La₂CoPt₃Ge₄ in P-4m2, antiferromagnetic order between adjacent (100) planes
functional: r2SCAN meta-GGA
remark: doubtful: it includes the strain energy of another functional's geometry
energy relative to the ferromagnetically initialized state: 68.07 meV per Co atom

CoZr₄N₅ in I4/m, nonmagnetic calculation
functional: DFT-LDA
remark: doubtful: it includes the strain energy of another functional's geometry
energy relative to the ferromagnetically initialized state: 289.0 meV per Co atom

CoAg₂Al₂ in R3m, nonmagnetic calculation
functional: r2SCAN meta-GGA
remark: doubtful: it includes the strain energy of another functional's geometry
energy relative to the ferromagnetically initialized state: 307.1 meV per Co atom

CoSnF6 in I4/m, spins alternating (101) planes
functional: r2SCAN meta-GGA
remark: doubtful: the cells may differ in a second way, such as a distortion that only some of them made, so their differences needn't come from the stated change
energy relative to the ferromagnetically initialized state: -626.4 meV per Co atom

CoPtBr6 in C2/m, spins alternating (110) planes
functional: PBEsol+SOC
remark: doubtful: it includes the strain energy of another functional's geometry
energy relative to the ferromagnetically initialized state: -7.60 meV per Co atom

CoPt₇ in Fm-3m, nonmagnetic calculation
functional: TM
remark: doubtful: it includes the strain energy of another functional's geometry
energy relative to the ferromagnetically initialized state: 849.9 meV per Co atom

La₃CoInS₇ in P6₃, antiferromagnetic order between adjacent (0001) planes
functional: GGA-PBEsol
remark: doubtful: the cells may differ in a second way, such as a distortion that only some of them made, so their differences needn't come from the stated change
energy relative to the ferromagnetically initialized state: -19.67 meV per Co atom

Co₂AgAl₄ in R-3m, nonmagnetic calculation
functional: r2SCAN meta-GGA
remark: doubtful: it includes the strain energy of another functional's geometry
energy relative to the ferromagnetically initialized state: 109.5 meV per Co atom

CoPd₂ in C2/m, antiferromagnetic order between adjacent (010) planes
functional: PBEsol+SOC
remark: doubtful: it includes the strain energy of another functional's geometry
energy relative to the ferromagnetically initialized state: 199.2 meV per Co atom

CoPt₄ in I4/mmm, nonmagnetic calculation
functional: r2SCAN meta-GGA
remark: doubtful: it includes the strain energy of another functional's geometry
energy relative to the ferromagnetically initialized state: 713.3 meV per Co atom

Co₅Al₄Ge in P4/mmm, nonmagnetic calculation
functional: BEEF-vdW
remark: doubtful: it includes the strain energy of another functional's geometry
energy relative to the ferromagnetically initialized state: 16.04 meV per Co atom

LaCo₂P in Cmmm, nonmagnetic calculation
functional: r2SCAN meta-GGA
remark: doubtful: it includes the strain energy of another functional's geometry
energy relative to the ferromagnetically initialized state: 22.77 meV per Co atom

hexagonal Co₃N, nonmagnetic calculation
functional: RPA@PBEsol
remark: doubtful: it includes the strain energy of another functional's geometry
energy relative to the ferromagnetically initialized state: 52.86 meV per Co atom

Co₆ZnGe in P4/mmm, nonmagnetic calculation
functional: DFT-LDA
remark: doubtful: it includes the strain energy of another functional's geometry
energy relative to the ferromagnetically initialized state: 94.56 meV per Co atom

TaCo₄Au in F-43m, nonmagnetic calculation
functional: HSEsol
remark: doubtful: it includes the strain energy of another functional's geometry
energy relative to the ferromagnetically initialized state: 780.7 meV per Co atom

Co₄Ga in I4/m, nonmagnetic calculation
functional: RPA@PBEsol
remark: doubtful: it includes the strain energy of another functional's geometry
energy relative to the ferromagnetically initialized state: 153.2 meV per Co atom

Y₃CoGaS₇ in P6₃, nonmagnetic calculation
functional: r2SCAN meta-GGA
energy relative to the ferromagnetically initialized state: 530.7 meV per Co atom

Co₃Pd₂ in R-3m, antiferromagnetic order between adjacent (11-20) planes
functional: SOGGA11
remark: doubtful: it includes the strain energy of another functional's geometry
energy relative to the ferromagnetically initialized state: 237.6 meV per Co atom

Co5Pd2 in Immm, spins alternating (110) planes
functional: r2SCAN meta-GGA
remark: doubtful: it includes the strain energy of another functional's geometry
energy relative to the ferromagnetically initialized state: 292.2 meV per Co atom

Nb₂CoAl₄ in Cm, nonmagnetic calculation
functional: HSEsol
remark: doubtful: it includes the strain energy of another functional's geometry
energy relative to the ferromagnetically initialized state: 862.1 meV per Co atom

Hf2CoIn in P4/mmm, no spin
functional: HSE06 hybrid DFT
remark: doubtful: it includes the strain energy of another functional's geometry
energy relative to the ferromagnetically initialized state: 854.3 meV per Co atom

Co3Pt5 in Cmmm, no spin
functional: LAK
remark: doubtful: it includes the strain energy of another functional's geometry
energy relative to the ferromagnetically initialized state: 1270 meV per Co atom

Co4Ag3Al in Cm, no spin
functional: DFT-LDA
remark: doubtful: it includes the strain energy of another functional's geometry
energy relative to the ferromagnetically initialized state: -17.02 meV per Co atom

Co6N in P-31m, spins alternating (0001) planes
functional: vdW-DF-C09
remark: doubtful: it includes the strain energy of another functional's geometry
energy relative to the ferromagnetically initialized state: 109.0 meV per Co atom

Co7Al2 in P-3m1, no spin
functional: r2SCAN meta-GGA
remark: doubtful: it includes the strain energy of another functional's geometry
energy relative to the ferromagnetically initialized state: 532.6 meV per Co atom

TaCo₅ in Cmmm, antiferromagnetic order between adjacent (100) planes
functional: r2SCAN meta-GGA
remark: doubtful: it includes the strain energy of another functional's geometry
energy relative to the ferromagnetically initialized state: 194.1 meV per Co atom

CoAu₃In₃Sn in Pmm2, antiferromagnetic order between adjacent (010) planes
functional: r2SCAN meta-GGA
remark: doubtful: it includes the strain energy of another functional's geometry
energy relative to the ferromagnetically initialized state: 60.50 meV per Co atom

CdCoF₅ in Immm, antiferromagnetic order between adjacent (110) planes
functional: BLYP+SOC
remark: doubtful: it includes the strain energy of another functional's geometry
energy relative to the ferromagnetically initialized state: -105.2 meV per Co atom

LiCoCl3 in Cmc21, no spin
functional: r²SCAN+D3(BJ)
energy relative to the ferromagnetically initialized state: 2124 meV per Co atom

ScHfCoZn in P4mm, nonmagnetic calculation
functional: r2SCAN meta-GGA
remark: doubtful: it includes the strain energy of another functional's geometry
energy relative to the ferromagnetically initialized state: 228.7 meV per Co atom

La₂Co₂SiGeP₂ in P2₁/m, antiferromagnetic order between adjacent (010) planes
functional: HSE06 hybrid DFT
remark: doubtful: it includes the strain energy of another functional's geometry
energy relative to the ferromagnetically initialized state: 43.23 meV per Co atom

K2CoTe2 in Ibam, no spin
functional: BLYP
remark: doubtful: it includes the strain energy of another functional's geometry
energy relative to the ferromagnetically initialized state: 398.7 meV per Co atom